DFT results

formula, symmetry, method, remark, result
KScO2, R-3m, r2SCAN, -, calculated band gap 4.18 eV
ZnAlAsSe, "R3m, #160", "AMSET without the carriers' screening of phonons (r²SCAN's bands fitted to HSE06's, with spin-orbit coupling)", -, mobility of electrons at 900 K by AMSET 117 cm²/(V s); peak power factor with electrons at 900 K by AMSET 21.9 μW/(cm K²); Seebeck coefficient with 10¹⁹ electrons per cm³ at 900 K by AMSET -238 μV/K; peak figure of merit with electrons at 900 K for an assumed lattice 0.55; mobility of electrons at 900 K by AMSET along the second-best axis 116 cm²/(V s); rate at which polar phonons scatter electrons in the pure crystal at 900 K 76.6 per ps
YZnAsO, "P4/nmm, #129", r²SCAN+rVV10, -, volume 17.0 Å³/atom
Ti3CBi, "Pm-3m, #221", r²SCAN+rVV10, the magnetic order is undecided, magnetic moment 0.48 μB/atom